DFT results

wurtzite gallium(III) nitride, pair made of a fluorine substitutional on nitrogen and a phosphorus substitutional on nitrogen, charge +2, Cs symmetry, local vibrational mode: the 3rd highest of 4, in a phonon gap by RPBE at r2SCAN's lattice (remark: its lab check passed, but had no case like this) -> vibrational wavenumber in the harmonic approximation using a cell with 72 sites and a single k point 451 1/cm
4H-silicon carbide, pair made of an aluminum substitutional on silicon and a carbon-site vacancy, hexagonal (h) Si site and quasicubic (k) C site, spin moment 0 μB (q = -1) and 1 μB (q = -2), metastable at q = -1 by DD-r2SCAN (remark: the spin is unsure; a lower electronic state was found; such values missed their lab check) -> PL FWHM (0 K, hole capture, initial charge -2) 0.38 eV